Computed values

We ran PBE on Te_P in CsMn2P2 [I4/mmm, No. 139] (1 in every 10 substituted) and found that its substitutional energy is 0.9 eV.
We ran PET-OMat-S (machine-learned potential) on Mg_Si (site 1 of 7) in ordered Ge0.125Si0.875 [R3m, No. 160] (1 in every 28 substituted) and found that its substitutional energy is 1.6 eV.
When P substituting for O in HAlO2 [Pa-3] (1 in 16) is calculated with PBEsol, the substitutional energy is 9.0 eV.
When C_N (site 3 of 6) in ordered Ga0.5Al0.5N [P1, No. 1] (1 in every 12 substituted) is calculated with PET-OMat-S (machine-learned potential), the substitutional energy is 4.1 eV.